First-principles data

Calculations on CaBiSbF8 in #8 with HSE06+D3(BJ) yield a calculated band gap of 6.01 eV.
With MACE-MPA-0 (machine-learned potential), we obtain for Au3Si in #221 an average volume per atom of 17.4 Å^3/atom.
Calculations on Sr4As2ClBr in #10 with DFT-LDA yield a calculated E_g (direct) of 1.077 eV.
With HSE06 hybrid DFT, we obtain for Ti3Pt2PdGa2Al in #38 an average volume per atom of 15.4 Å^3/atom.
Calculations on CsScTe2 in P63/mmc with r²SCAN+D3(BJ) yield a m_e* of 0.58 m₀.
With MACE-MPA-0 (machine-learned potential), we obtain for Ta2Ti3CN4 in #156 a bulk elastic modulus of 311 GPa.
With HSE06 hybrid DFT, we obtain for KTlTeSe4 in #8 (+2.4% biaxial strain in the (001) plane) a calculated band gap of 1.43 eV.
With DFT (PBEsol), we obtain for AlYSn2 in #139 (on the lattice of MgYSn2) a resistivity ρ at 300 K of 19.1 μΩ·cm.
Calculations on Fe3GaSi2 in #191 (+1.6% biaxial strain in the (0001) plane) with TM yield a density of states within about 0.4 eV of the Fermi energy of 0.470 states/eV per atom and a maximum local spin moment of 1.645 Bohr magnetons.
Calculations on Al7P4Sb3 in #160 with BEEF-vdW yield a calculated E_g (direct) of 0.444 eV.
Calculations on La4Ag2O in #139 with WC yield a calculated band gap of 0.00 eV.
With PET-OMat-S (machine-learned potential), we obtain for ZrTiNb4Mo6 in #12 (remark: without LO-TO splitting) a maximum zone-center phonon frequency (no LO-TO splitting) of 245 cm^-1.